* trigonal Y3SiS2 (P-3m1): r2SCAN calculated band gap 0.00 eV
* monoclinic Sn5TeSe5 (C2/m): r2SCAN+rVV10 unscreened plasma energy of free electrons 3.00 eV, least unscreened plasma energy over polarisations 2.33 eV, lowest plasmon 15.79 eV, sunlight absorbed by an opaque piece 49 %, daylight through a 10 nm film 14 %, width of hyperbolic range 0.00 eV